DFT results

Compound  Space group  Case  Method  Mean transverse normal strain [%]
tetragonal KLaSn<sub>2</sub>O<sub>6</sub> (potassium lanthanum tin oxide)  P4/mmm, No. 123  uniaxial strain ε = +1% along [001]  GGA-PBEsol  -0.245
Cu2Cd3P10  R3m  +1% uniaxial strain along [1-100]  GGA-PBEsol  -0.261